First-principles data

the gas-phase dissociation Al(allyl)Me2⁺ → Al(allyl)Me + CH3⁺ by ωB97M-V//ωB97X-D3(BJ) (remark: not checked against measurements) => ΔE of dissociation at 0 K 5.48 eV
gas-phase dissociation CuCp(N2)⁺ → Cu(N2)⁺ + Cp by ωB97M-V//ωB97X-D3(BJ) (remark: not checked against measurements; a structure keeps a stray imaginary mode) => ΔE of dissociation at 0 K 2.48 eV
the gas-phase dissociation PbH3⁺ → PbH2 + H⁺ by ωB97M-V//ωB97X-D3(BJ) (remark: not checked against measurements) => ΔE of dissociation at 0 K 7.41 eV
the gas-phase dissociation IrH(chd)⁻ → IrH⁻ + chd, chd: 1,3-cyclohexadiene by ωB97M-V//ωB97X-D3(BJ) (remark: not checked against measurements) => ΔE of dissociation at 0 K 2.34 eV
gas-phase dissociation AsH2(OEt)⁺ → AsH(OEt) + H⁺ by ωB97M-V//ωB97X-D3(BJ) (remark: not checked against measurements) => ΔE of dissociation at 0 K 7.36 eV
gas-phase dissociation CH2=CMeCOOMe⁺ → CH3OC(O)CCH2⁺ (rearranged) + CH3, parent molecule: methyl methacrylate by ωB97M-V//ωB97X-D3(BJ) (remark: not checked against measurements) => ΔE of dissociation at 0 K 3.00 eV
gas-phase dissociation GeCl3(OtBu)⁻ → GeCl2(OtBu)⁻ + Cl by ωB97M-V//ωB97X-D3(BJ) (remark: not checked against measurements) => ΔE of dissociation at 0 K 1.96 eV
dissociation of CCl2Br2⁻ into CCl2Br⁻ and Br in the gas phase by ωB97M-V//ωB97X-D3(BJ) (remark: not checked against measurements) => ΔE of dissociation at 0 K 1.53 eV
gas-phase dissociation IrCp(CO)(py)⁺ → Ir(CO)(py)⁺ + Cp, py: pyridine by ωB97M-V//ωB97X-D3(BJ) (remark: not checked against measurements) => ΔE of dissociation at 0 K 4.18 eV
fragmentation pathway [SbOCl3]⁺ → SbOCl2 + [Cl]⁺ (gas phase) by ωB97M-V//ωB97X-D3(BJ) (remark: not checked against measurements) => ΔE of dissociation at 0 K 5.41 eV
gas-phase dissociation C2F5CH=CH2⁺ → CH2CHCF2CF2⁺ + F, parent molecule: 3,3,4,4,4-pentafluoro-1-butene by ωB97M-V//ωB97X-D3(BJ) (remark: not checked against measurements) => ΔE of dissociation at 0 K 2.82 eV
gas-phase reaction MoF5(SH)⁻ → MoF5⁻ + SH by ωB97M-V//ωB97X-D3(BJ) (remark: not checked against measurements; far from the other functionals) => ΔE of dissociation at 0 K 1.99 eV
gas-phase dissociation GaMe(NiPr2)⁺ → GaMe⁺ + NiPr2 by ωB97M-V//ωB97X-D3(BJ) (remark: not checked against measurements) => ΔE of dissociation at 0 K 3.80 eV
gas-phase dissociation Zn(OH)(dmap)⁺ (rearranged) → Zn(OH) + dmap⁺ (rearranged), dmap: 1-dimethylamino-2-propoxo by ωB97M-V//ωB97X-D3(BJ) (remark: not checked against measurements) => ΔE of dissociation at 0 K 1.04 eV
reaction Ir(CO)(PF3)⁺(g) → Ir(PF3)⁺(g) + CO(g) by ωB97M-V//ωB97X-D3(BJ) (remark: not checked against measurements; includes a large, rough spin-orbit shift) => ΔE of dissociation at 0 K 1.93 eV
gas-phase dissociation Ta(NEt)F3⁺ → Ta(NEt)F2 + F⁺ by ωB97M-V//ωB97X-D3(BJ) (remark: not checked against measurements) => ΔE of dissociation at 0 K 14.64 eV
gas-phase dissociation HfCl3(NHtBu)⁻ → HfCl2(NHtBu)⁻ + Cl by ωB97M-V//ωB97X-D3(BJ) (remark: not checked against measurements) => ΔE of dissociation at 0 K 5.07 eV
gas-phase dissociation Zr(NH2)(NMe2)⁺ → Zr(NH2) + NMe2⁺ by ωB97M-V//ωB97X-D3(BJ) (remark: not checked against measurements; a ground state's spin is unsure; the ion is taken intact, though it has a lower isomer) => ΔE of dissociation at 0 K 6.87 eV
dissociation of gas-phase SiHClBrI⁺ into SiClBrI⁺ and H by ωB97M-V//ωB97X-D3(BJ) (remark: not checked against measurements) => ΔE of dissociation at 0 K 1.49 eV
SnF2(OH)⁻(g) → SnF2(g) + OH⁻(g) by ωB97M-V//ωB97X-D3(BJ) (remark: not checked against measurements) => ΔE of dissociation at 0 K 3.61 eV
gas-phase fragmentation of the PO2F⁻ anion to F⁻ and neutral PO2 by ωB97M-V//ωB97X-D3(BJ) (remark: not checked against measurements) => ΔE of dissociation at 0 K 3.72 eV
the gas-phase dissociation AlMe2(CF3)⁻ → AlMe(CF3) + CH3⁻ by ωB97M-V//ωB97X-D3(BJ) (remark: not checked against measurements) => ΔE of dissociation at 0 K 4.14 eV
the gas-phase dissociation InH2(SiMe3)⁻ → InH(SiMe3) + H⁻ by ωB97M-V//ωB97X-D3(BJ) (remark: not checked against measurements) => ΔE of dissociation at 0 K 2.91 eV
dissociation of AlHBr2⁻ into AlBr2⁻ and H in the gas phase by ωB97M-V//ωB97X-D3(BJ) (remark: not checked against measurements) => ΔE of dissociation at 0 K 1.96 eV